Computed values

crystal; symmetry; system; functional; remark; result
Ta3V2Mo3; Immm; (010)-oriented surface, 6.7 Å film; DFT-r2SCAN; -; density of states within about 0.2 eV of the Fermi level 0.954 states/eV per atom
AlB3N3As; Pm; S substituting for N (site 3 of 3), 1 in 12; DFT-r2SCAN; -; "lattice constant a 5.064 Å; lattice constant b 2.762 Å; lattice constant c 6.090 Å; mean distance from the doped site to its 3 nearest neighbours 1.827 Å; change in volume per atom 3.246 %"
YSc4AlN6; P2/m; Sr_Y, 1 in 4; DFT-HSE06; -; "calculated widest gap near the Fermi level 1.357 eV; calculated gap between filled and empty levels 0.000 eV"
rock-salt HfN; Fm-3m; Mg substituting for Hf, 1 in 27; DFT-PBEsol; doubtful; substitution energy 1.15 eV